First-principles data

bare CoSi2(111), ending in a Si-Co-Si trilayer, Cl atom (bonded to Si of the surface) of reacted TaCl5 (split into Cl3Ta (on Co and Si), Cl (on Si) and Cl (on Co and Si)), coverage 0.91 per nm² | PBEsol ΔSCF on r2SCAN+rVV10 geometries (remark: its lab check passed, but had no case like this; other products may be lower) | core-level Cl 2p3/2 binding energy (from the Fermi level, calibrated to one measured line) 198.43 eV
β-Si3N4 (space group P6_3/m), Al-on-Si substitution adjacent to a vacant N site, charge -1, spin 1/2, on the N site with 3 Si at a mean 1.73 Å, about Cs symmetry, nucleus: Al with 3 N at 1.87 to 1.89 Å, part of the defect, 2.72 Å from the atom with the most spin | HSE06 (remark: the isotropic part lacks core polarization) | principal ²⁷Al hyperfine value (smallest in size) -34.3 MHz | principal ²⁷Al hyperfine value (middle in size) -53.2 MHz | principal ²⁷Al hyperfine value (largest in size) -55.0 MHz
amorphous SiO2 of low density, reaction Si-O + H2O → Si-OH + H-O of one molecule with one Si-O bond, lowest found in a search over such bonds | PBE0-D3(BJ) on r2SCAN+rVV10 geometries (remark: barely checked against measurements; the glass is a bond-switching model; probably about 0.2 eV too low, to judge by coupled cluster on molecules) | transition-state energy (relative to the free gas and the empty glass) 0.49 eV
saddle-point configuration for an inward C hop at the Si-terminated IrSi(011) surface, axes b < a < c, 1.3 C atoms/nm², between its most stable site up to 2.15 Å deep and that 2.15 to 4.3 Å deep | rev-vdW-DF2 (remark: a whole plane shifted sideways, so it may depend on the slab's size) | vibrational frequency of C in the fixed host (lower of two modes across the path) 500 cm⁻¹ | vibrational frequency of C in the fixed host (higher of two modes across the path) 879 cm⁻¹
clean Ir(111) surface, O atom (in O3Ru; bonded to Ru) of reacted RuO4 (split into O3Ru (on Ir) and O (on Ir)), adsorbate coverage of 0.98 per nm² | RPBE ΔSCF on r2SCAN+rVV10 geometries (remark: not checked against measurements; other products may be lower) | core-level O 1s binding-energy shift (relative to O bonded to Ru in gaseous RuO4, after adding the adsorbate-free surface's work function) -4.40 eV
reaction Ta(N(CH3)2)5* → Ta(N(CH3)2)4* + N(CH3)2* on N-terminated ε-TaN(10-11) | optB88-vdW//rev-vdW-DF2 (remark: this method puts whole depositions too far uphill) | reaction energy (each species adsorbed separately) -2.54 eV
H2(ads) on NiAl(110) with Al/Ni termination | optB88-vdW//rev-vdW-DF2 (remark: the same calculation in rev-vdW-DF2 missed its lab check) | adsorption energy (negative if bound) -0.05 eV
clean Si(100)-p(2×2) surface with asymmetric dimers, intact adsorbed HfI4, adsorbate coverage of 0.85 per nm² | r2SCAN on r2SCAN+rVV10 geometries | shift of the vacuum level by the adsorbate (relative to the adsorbate-free surface) 0.24 eV
a-InGaZnO4 cooled at a rate of 270 × 10¹² K/s, H atom (of a hydroxyl; nearest O at 0.969 and 2.25 Å; its O has In at 2.16 Å (which has 6 O), In at 2.25 Å (6 O), Zn at 2.26 Å (5 O), Zn at 2.45 Å (5 O)) at interstitial H (charge +1; as a hydroxyl; nearest metals In at 2.5 Å, Zn at 2.5 Å, Zn at 2.7 Å, Zn at 2.7 Å and In at 2.7 Å) | HSE06 on r2SCAN geometries (remark: such values missed their lab check, which had only other elements; a learned potential made the glass) | quadrupole coupling C_Q of ²H 0.291 MHz | field-gradient asymmetry η 0.03
HCHO adsorbed on Si-terminated ZrSi2(021) (axes c < a < b) | optB88-vdW//rev-vdW-DF2 (remark: the same calculation in rev-vdW-DF2 missed its lab check on binding energies) | harmonic free energy of adsorption at 10 Pa (200 °C) -0.62 eV | harmonic free energy of adsorption at 10 Pa (300 °C) -0.36 eV | harmonic free energy of adsorption at 10 Pa (400 °C) -0.11 eV
F-loss channel forming SiF2Cl⁻ in DEA to gaseous SiF3Cl | B2GP-PLYP-D3(BJ)//ωB97X-D3(BJ) (remark: not checked against measurements) | thermochemical threshold energy at 0 K 4.27 eV
bare Ru(0001), band of the O-C stretch of CH3 bonded to O (mixed with the skeletal bend at Ru bonded to O and 9 Ru; one mode per cell) at the reacting site before the step OMe* + H* → MeOH (earlier: MeOH dissociates at a bond to H), 1.0 nm² cell | PBEsol | mean length of the stretching bonds 1.429 Å
substitutional Zn at the Al site 4.1 Å below the Al/Co-terminated CoAl(110) surface | BEEF-vdW on rescaled rev-vdW-DF2 geometries (remark: the same calculation in rev-vdW-DF2 missed its lab check on pure metals) | substitution energy (Zn taken from solid Zn, Al returned to solid Al) 1.24 eV
helium–hafnium neutral-atom pair in isolation, lowest-energy state found, zero impact parameter, as a function of c.m. collision energy | scalar-relativistic CCSD(T) (remark: not checked against measurements; lacks spin-orbit coupling, which matters here) | distance of closest approach (at 1 eV) 1.738 Å | distance of closest approach (at 3 eV) 1.452 Å | distance of closest approach (at 10 eV) 1.179 Å | distance of closest approach (at 30 eV) 0.925 Å | distance of closest approach (at 100 eV) 0.661 Å
gaseous Ta(NtBu)Cl3, name: (tert-butylimido)trichlorotantalum | binary-encounter-Bethe (BEB) theory on Hartree-Fock orbitals with an ωB97M-V threshold (remark: not checked against measurements; Hartree-Fock's electronic state may differ from DFT's) | peak total electron-impact ionization cross section 24.8 Å² | electron energy at the peak of the ionization cross section 74 eV
the transition state in the aqueous oxidation of the Si-Si bond of SiH3-SiH3 (a cluster model of silicon) by H2O2 with HF, 3 further explicit waters, etchant at 1 mol/L, its parts already together, one-step oxidation; at this point: 2 Si-O bonds form, Si-Si breaks, O-O breaks and 4 H transfers | ωB97M-V/SMD//B3LYP-D4 | Si-Si Wiberg bond order (bond to the leaving group) 0.74 | intrinsic atomic orbital charge on the central Si 0.64 e | intrinsic atomic orbital charge on the leaving Si 0.33 e | Si-O Wiberg bond order (forming bond) 0.44